Q: What does LAK on r2SCAN geometries give for an O atom (bonded to 2 In and 2 Ga; 2.54 Å from the defect) at an O vacancy holding one H (charge +1; as H on metal; the missing O was bonded to 2 In and 2 Ga; nearest metals Ga at 1.9 Å, In at 2.2 Å, Ga at 2.6 Å, In at 2.8 Å and In at 3.5 Å) in amorphous InGaZnO4 (cooled at 270 K/ps) (remark: such values missed their lab check; a learned potential made the glass)?
A: The ¹⁷O quadrupole coupling C_Q (eQV_zz/h) is 1.64 MHz.